Compound	Symmetry	Functional	Remark	Incompressibility [GPa]
orthorhombic CoAg7	Fmmm, No. 69	DFT (PBEsol)	-	125
AlIn3PAsSb2	Cm	DFT (PBEsol)	-	53
Mn5NiSn2N2	I4/mmm	SevenNet-l3i5 (machine-learned potential)	-	196
tetragonal Rb2SrIn	P4/mmm, No. 123	HSE06 hybrid DFT	-	6
orthorhombic Ta3VW4	Cmmm, No. 65	DFT (PBEsol)	-	261
hexagonal MgHf4InN2	P-6m2, No. 187	PET-MAD-S 1.6 (machine-learned potential)	-	118
orthorhombic Mg2Cu3In	Cmmm, No. 65	HSE06 hybrid DFT	-	76
monoclinic Sb3GaS4Te2	Cm, No. 8	PET-OMAD-S+D3(BJ) (machine-learned potential)	doubtful: this method may have relaxed the cell to another structure than the given one	52
monoclinic TaW2Nb	Pm, No. 6	DFT (PBEsol)	-	256
hexagonal LaYNi4In2	P-6m2, No. 187	DFT (PBEsol)	-	84
MgLaAg2Al	I-4m2	DFT (PBEsol)	-	71
tetragonal MgGa3	P4/mmm, No. 123	DFT (PBEsol)	-	58
rhombohedral CuGaSn2O6	R3, No. 146	SevenNet-l3i5 (machine-learned potential)	-	133
tetragonal Li2CdPbO4	I-42m, No. 121	SevenNet-0 (machine-learned potential)	doubtful: it relaxed to a cell whose proportions differ from the given one's by over 8%	59
Zn2ZrO4	Imma	DFT (PBEsol)	-	155
rhombohedral Cd2Zn3SSe4	R3m, No. 160	DFT (PBEsol)	-	61